{"compound": "cubic diamond (C)", "system": "substitutional La (La(C)), 1 × 10²⁰ cm⁻³ neutral defects, each with 1 unpaired spin", "method": "PBEsol (partly with r2SCAN force constants) + T-matrix and Boltzmann transport", "remark": "the same calculation in r2SCAN missed its lab check; leaves out scattering by the defect's spin or reorientation; rough, as its electronic state depends on the k-points; the force constants are rough; sensitive to a small gap between the defect's levels", "average inverse relaxation time for phonon-defect scattering at 4 THz (mass term only) [ns⁻¹]": 11, "average inverse relaxation time for phonon-defect scattering at 6 THz (mass term only) [ns⁻¹]": 360, "average inverse relaxation time for phonon-defect scattering at 8 THz (mass term only) [ns⁻¹]": 510, "average inverse relaxation time for phonon-defect scattering at 12 THz (mass term only) [ns⁻¹]": 85, "average inverse relaxation time for phonon-defect scattering at 16 THz (mass term only) [ns⁻¹]": 57, "average inverse relaxation time for phonon-defect scattering at 24 THz (mass term only) [ns⁻¹]": 80}
{"compound": "I loss from Al(CH3)3I* to give Al(CH3)3* and I* on the Al-terminated (110) facet of Al3Ta already carrying 8.6 C adatoms per nm²", "system": "slab cell with a surface area of 1.4 nm²", "method": "harmonic transition-state theory on rev-vdW-DF2", "remark": "this method missed its lab check on clean surfaces' barriers; the surface itself rearranges; the layer rearranges into a lower form than its reference; an adsorbate has partly split; the layer has a lower arrangement that the search missed; counts from the reactant's rearranged layer; may include a further rebuilding of the surface; the saddle is mainly another motion than the bond's breaking", "log10 k_fwd (s⁻¹) at 200 °C": 10.9, "log10 k_fwd (s⁻¹) at 300 °C": 11.1, "log10 k_fwd (s⁻¹) at 400 °C": 11.4}
{"compound": "lone Cr adatom on stepped Ag(111) at the B step (triangular microfacet)", "method": "r2SCAN+rVV10", "ΔE(terrace → step foot) [eV]": -0.594}
{"compound": "amorphous Ga2O3", "system": "O atom (bonded to 3 Ga; 3.39 Å from the defect) at an O vacancy with one H 2.4 Å away (charge -1; as H on metal; the missing O was bonded to 4 Ga; the metals nearest to the vacant site are Ga at 1.2 Å, Ga at 1.5 Å, Ga at 3.2 Å, Ga at 3.4 Å and Ga at 3.4 Å)", "method": "HSE06 on r2SCAN geometries", "remark": "such values missed their lab check; a learned potential made the glass; metals trap two of the electrons", "NQCC C_Q for ¹⁷O [MHz]": 5.01}
{"compound": "interstitial hydrogen in amorphous indium gallium magnesium oxide (In:Ga:Mg = 1:1:1)", "system": "N = 154 atoms, sample 4", "method": "HISS", "remark": "a learned potential made the glass; the activation energy is too high, to judge by measurements on In-Ga-Zn oxides", "long-range migration barrier from the lowest-energy site, charge state +1 [eV]": 1.40}
{"compound": "bare Pt(111) surface", "system": "surface Pt atom (bonded to 9 Pt, and to O of the adsorbate; level with the adsorbate-free surface's top heavy atom; one of 6 alike) beside reacted O3 (split into O2 (on Pt) and O (on Pt)), coverage = 0.94/nm2", "method": "r2SCAN ΔSCF on r2SCAN+rVV10 geometries", "remark": "other products may be lower", "Pt 4f7/2 BE (vs. EF, one-point calibration to experiment) [eV]": 71.19, "Pt 4f7/2 binding energy shift relative to the substrate peak [eV]": 0.13, "initial-state component of the Pt 4f7/2 binding energy shift with respect to the substrate line [eV]": 0.00, "Pt 4f7/2 final-state shift vs. the substrate line [eV]": 0.13}
{"compound": "m-ZrO2", "system": "Ta dopant on a Zr site complexed with a H interstitial (Ta(Zr)–H(i)), q = 0", "method": "r2SCAN meta-GGA", "Bader effective charge of an individual O atom at a distance of 2.9 Å from the defect center [e]": -1.34, "average Bader charge of 3 O atoms 3.0 Å from the defect center [e]": -1.31, "Bader effective charge of an individual Zr atom at a distance of 3.1 Å from the defect center [e]": 2.66, "Bader effective charge of an individual O atom at a distance of 3.5 Å from the defect center [e]": -1.36, "Bader effective charge of an individual Zr atom at a distance of 3.6 Å from the defect center [e]": 2.66, "Bader effective charge of an individual Zr atom at a distance of 3.7 Å from the defect center [e]": 2.66}
{"compound": "a single Nb adatom at a B step (with a triangular microfacet) of Ir(111)", "method": "transition-state theory on r2SCAN+rVV10", "remark": "this method missed its lab check on barriers", "single-path hop rate of a step-attached adatom along the step foot at 25 °C [s⁻¹]": 0.10, "single-path hop rate of a step-attached adatom along the step foot at 100 °C [s⁻¹]": 47, "single-path hop rate of a step-attached adatom along the step foot at 250 °C [s⁻¹]": 51000, "single-path hop rate of a step-attached adatom along the step foot at 400 °C [s⁻¹]": 2.4e+06}
{"compound": "splitting of adsorbed CF into adsorbed carbon and fluorine atoms on the ruthenium (0001) surface already carrying 3.9 oxygen atoms per square nanometer", "system": "slab cell with a surface area of 1.02 nm²", "method": "optB88-vdW//rev-vdW-DF2", "remark": "not checked against measurements", "ΔE_rxn (species adsorbed separately) [eV]": -0.15}
{"compound": "breakup of surface-bound CH3CCHCCH2 into an adsorbed CH3CCHCCH fragment and one hydrogen adatom on the scandium/silicon-terminated (010) face of ScSi (c the shortest axis, b the longest)", "method": "optB88-vdW//rev-vdW-DF2", "remark": "not checked against measurements", "ΔE_rxn (species adsorbed separately) [eV]": -0.03}
{"compound": "atomic I adsorbed on Co/Si-terminated CoSi(100) precovered with 3.2 Me-amd per nm²", "system": "1.56 nm² cell, Me-amd: N,N'-dimethylacetamidinate", "method": "rev-vdW-DF2", "remark": "this method missed its lab check on clean surfaces; the layer has a lower arrangement that the search missed; the clean surface's cell may differ in width", "ΔE_ads relative to the clean surface (positive = weaker adsorption) [eV]": 0.09}
{"compound": "tetragonal SrTiO3(001), SrO-ended, hydroxylated and restructured, bearing OH bridged between two Sr as well as lattice OH, with 6.6 HF nm⁻² adsorbed", "system": "1.21 nm² slab cell", "method": "r2SCAN+rVV10", "remark": "a rebuilt layer, which a real surface needn't reach", "valence-band maximum (VBM) of the upper half-slab on the absolute vacuum scale [eV]": -6.13, "LUMO level of the upper half of the slab relative to vacuum [eV]": -3.45}
{"compound": "gaseous c-C5HF7", "system": "name: 1,3,3,4,4,5,5-heptafluorocyclopentene", "method": "G0W0@ωB97X-D3(BJ)//ωB97X-D3(BJ)", "remark": "not checked against measurements", "binding energy of occupied level 23, counted from the highest, with levels of like energy grouped [eV]": 28.6, "binding energy of occupied level 24, counted from the highest, with levels of like energy grouped [eV]": 38.4, "binding energy of occupied level 25, counted from the highest, with levels of like energy grouped [eV]": 39.9, "binding energy of occupied level 26, counted from the highest, with levels of like energy grouped [eV]": 40.6}
{"compound": "SiH2(NHtBu)2 adsorbed on a free monolayer of WS2", "system": "coverage 0.72 per nm², intact", "method": "RPBE-D3//r2SCAN+rVV10", "remark": "not checked against measurements", "adsorption energy (negative if bound) [eV]": -0.75}
{"compound": "hafnium carbide (HfC)", "space_group": "#225", "system": "Ga diffusing by the vacancy mechanism, at a Hf lattice site with a paired Hf vacancy, rich limits bounded by the pure elements or by spontaneously forming vacancies, no competing compounds included", "method": "PBEsol on r2SCAN geometries", "remark": "the same calculation in r2SCAN missed its lab check; a lower resting form isn't counted; a lower path may be missing; diffusion in real samples may be far faster", "Ea for diffusion, equilibrium cv, Hf-rich [eV]": 10.78, "Ea for diffusion, equilibrium cv, C-rich [eV]": 9.57}
{"compound": "Zr(OH)3-OZr(OH)3 cluster model of ZrO2 at the fourth transition state of its aqueous Zr-O bond cleavage by HF", "system": "6 further explicit waters, etchant at 1 mol/L, a path on which the metal first binds the new group; at this point: Zr-O breaks", "method": "B3LYP-D4/C-PCM", "remark": "the vibrations don't confirm a saddle", "d(Zr–O) for the bond to the leaving group [Å]": 3.342, "unsigned wavenumber of the imaginary mode [cm-1]": 24}